DFT results

substrate-free alpha-Al₂O₃ film (R-3c corundum) with (0001) orientation and 8 layers of cations, indexing cell 4.8 Å × 4.8 Å × 13.0 Å, HF uptake of 2 per 20 Å² per side by one-shot HSE06 on r²SCAN+rVV10 orbitals and geometries (remark: not checked against measurements; the lowest empty level may be a vacuum state; sensitive to the arrangement of H; the k-mesh can miss a band edge) -> electron affinity (face with the higher vacuum level) 2.10 eV, electron affinity (face with the lower vacuum level) 0.61 eV, calculated band gap (counting any surface states) 6.06 eV
a free-standing (001) film of 6 cation layers cut from polar orthorhombic (Pca21) Hf0.5Zr0.5O2, polar axis c, Hf and Zr in alternate planes, with 1 × (F⁻ added on the positive face and O replaced by F on the negative face) per 26 Å² cell by one-shot HSE06 on r²SCAN+rVV10 orbitals and geometries (remark: not checked against measurements; the k-mesh can miss a band edge) -> electron affinity (from the bulk band edge, polarization's positive face) 1.69 eV, electron affinity (from the bulk band edge, polarization's negative face) 2.62 eV
T-phase (P42/nmc) HfO₂ (001) film with 6 layers of metal ions and vacuum on both sides, top and bottom surfaces each with 2 O swapped for as many NH per 25 Å², Miller indices of the 3.6 × 3.6 × 5.2 Å cell by r²SCAN+rVV10 (remark: not checked against measurements; it may have no barrier to the lower form; sensitive to the arrangement of H; only metastable; the k-mesh can miss a band edge) -> electron affinity (from the bulk band edge, mean of both faces) 1.28 eV
isolated slab with 6 metal-atom layers built from bulk ferroelectric Pca21 ZrO₂ in the (010) orientation, c is the polar axis, 3 O exchanged for 2 N, 1× per 27 Å² on each surface by r²SCAN+rVV10 (remark: not checked against measurements; the k-mesh can miss a band edge) -> electron affinity (from the bulk band edge, mean of both faces) 1.64 eV